According to PBEsol, LiRu2Si in Fm-3m has a logarithmic average phonon frequency ω_log of 15.5 meV, a defect-free London length λL of 30 nm, a clean-limit coherence length of 112 nm, a relative spread of the superconducting gap Δk across the Fermi surface of 49 % and a λ × mean-squared phonon energy of 274 meV².